Task: estimate the rev-vdW-DF2 result for *AlHF → *AlF + *H on Ni2Al3(10-11) (Al-terminated).
Answer: r(Al···H) of the scissile bond in the transition structure 2.99 Å, magnitude of the imaginary frequency at the transition state in the rigid-slab approximation 326 cm-1 and ZPE correction to the forward barrier -0.05 eV